First-principles data

Within r2SCAN, Al on La's site next to Al on La's site in hexagonal La2O3 (space group P-3m1) (charge 0, Ci but nearly C2h symmetry, local vibrational mode: the highest of 7) is found to have an angle of the motion from the c axis (for the other of the defect's two Al) of 89 degrees.